Simulation summary

Meep, on r²SCAN predicts that the Ca-Mg-Au compound CaMg3Au2 (Pmc2_1) has a wire grid's extinction ratio at 365 nm of 17.4 dB and a wire grid's transmittance at 365 nm of 67 %.